First-principles data

* Ag3AuSeS (I2_13, No. 199): r2SCAN bulk modulus K 60 GPa
* KGe2V3O9 (P6_3/mmc, No. 194): r2SCAN+U bulk modulus K 105 GPa
* Lu2TiO5 (C2/c): r2SCAN bulk modulus K 163 GPa
* Ti13S24 (P-1, No. 2): r2SCAN bulk modulus K 46 GPa